Crystal & System & Method & Remark & Result \\
\hline
amorphous organosilicate dielectric (SiCOH) containing one -CH3 group per silicon atom (simulated as Si$_{22}$C$_{22}$O$_{33}$H$_{66}$) & reaction Si-O + CH3OH → Si-OCH3 + H-O of one molecule with one Si-O bond, in the product, at one 1.63 Å Si–O bond picked for a low product, with the attacked Si bonded to 4 O, and the leaving O to 2 Si at 128° to the bond & r²SCAN+rVV10 & the glass is a bond-switching model & Bader charge on the attacked Si atom 3.26 e; QTAIM charge of the leaving O atom -1.48 e; Bader charge on the O atom of the molecule -1.40 e; Bader effective charge of the H atom that undergoes transfer 0.66 e \\
glassy Hf$_2$Si$_2$O$_5$N$_2$ & reaction Si-O + H2 → Si-H + H-O of one molecule with one Si-O bond, at one 1.59 Å bond picked as typical, with the attacked Si bonded to 2 O and 2 N, and the leaving O to 1 Si and 1 Hf at an angle of 171° to the bond, at the transition state & r²SCAN+rVV10 & a learned potential made the glass; other bonds change too; the attacked bond doesn't fully break & Bader charge on the attacked Si atom 3.13 e; QTAIM charge of the leaving O atom -1.43 e; AIM charge on the attacking hydrogen atom from the reactant molecule -0.63 e; Bader effective charge of the H atom that undergoes transfer 0.54 e \\
amorphous Zn2SiO4 & reaction Si-O + CH3OH → Si-OCH3 + H-O of one molecule with one Si-O bond, at one 1.58 Å bond picked for a low transition state, with the attacked Si bonded to 4 O, and the leaving O to 1 Si and 1 Zn at an angle of 136° to the bond, with the molecule beside it, before it reacts & r²SCAN+rVV10 & a learned potential made the glass; other bonds change too & Bader charge on the attacked Si atom 3.22 e; QTAIM charge of the leaving O atom -1.51 e; Bader charge on the O atom of the molecule -1.20 e; Bader effective charge of the H atom that undergoes transfer 0.65 e \\
glassy Si$_2$N$_2$O & reaction Si-O + CH3OH → Si-OCH3 + H-O of one molecule with one Si-O bond, at one 1.63 Å bond picked for a low transition state and for a low product, with the attacked Si bonded to 3 O and 1 N, and the leaving O to 2 Si at an angle of 120° to the bond, in the product & r²SCAN+rVV10 & a learned potential made the glass; the attacked bond doesn't fully break & Bader charge on the attacked Si atom 3.22 e; QTAIM charge of the leaving O atom -1.56 e; Bader charge on the O atom of the molecule -1.40 e; Bader effective charge of the H atom that undergoes transfer 0.67 e \\
porous carbon-doped oxide (SiCOH) with a methyl-to-silicon ratio of 2:3 (Si$_{27}$C$_{18}$O$_{45}$H$_{54}$ supercell) & reaction Si-CH3 + H2S → Si-SH + CH4 of one molecule with one Si-CH3 bond, at one 1.84 Å bond picked as typical, with the attacked Si bonded to O at 1.62, O at 1.62, O at 1.64 and C at 1.84 Å, and the leaving C to H at 1.09, H at 1.09, H at 1.10 and Si at 1.84 Å at angles of 111°, 111° and 111° to the bond, with the molecule beside it, before it reacts & r²SCAN+rVV10 & the glass is a bond-switching model & Bader charge on the attacked Si atom 3.15 e; QTAIM charge of the leaving C atom -0.77 e; Bader charge on the S atom of the molecule 0.03 e; Bader effective charge of the H atom that undergoes transfer -0.01 e \\
Si$_{32}$P$_4$O$_{74}$ model of phosphosilicate glass with one phosphorus atom per eight silicon atoms & reaction Si-O + H2S → Si-SH + H-O of one molecule with one Si-O bond, reactant state with the molecule at the site, one scissile bond of 1.63 Å picked for a low-energy TS, attacked Si centre bearing 4 O, departing O bearing 2 Si at 127° to the scissile bond & r²SCAN+rVV10 & the glass is a bond-switching model & Bader charge on the attacked Si atom 3.27 e; QTAIM charge of the leaving O atom -1.63 e; Bader charge on the S atom of the molecule 0.06 e; Bader effective charge of the H atom that undergoes transfer -0.01 e \\
non-crystalline SiOₓ of composition x = 1.5 (Si$_{44}$O$_{66}$ cell) & reaction Si-Si + HCl → Si-Cl + H-Si of one molecule with one Si-Si bond, at one 2.37 Å bond picked as typical, with the attacked Si bonded to 3 O and 1 Si, and the leaving Si to 2 O and 2 Si at angles of 99°, 109° and 117° to the bond, before the molecule comes & r²SCAN+rVV10 & the glass is a bond-switching model & Bader charge on the attacked Si atom 2.30 e; QTAIM charge of the leaving Si atom 1.96 e \\
amorphous SiOCN with 11 at.% H (Si$_{40}$O$_{40}$N$_{18}$C$_{10}$H$_{14}$ model) & reaction Si-C + CH3OH → Si-OCH3 + H-C of one molecule with one Si-C bond, at one 1.86 Å bond picked as typical, with the attacked Si bonded to 2 O, 1 N and 1 C, and the leaving C to 2 H and 2 Si at angles of 109°, 110° and 112° to the bond, with the molecule beside it, before it reacts & r²SCAN+rVV10 & the glass is a bond-switching model & Bader charge on the attacked Si atom 3.12 e; QTAIM charge of the leaving C atom -1.48 e; Bader charge on the O atom of the molecule -1.18 e; Bader effective charge of the H atom that undergoes transfer 0.62 e \\